Task: estimate the r2SCAN result for PdSbO$_{4}$ [Cmmm].
Answer: shear modulus 61 GPa and Young's modulus 166 GPa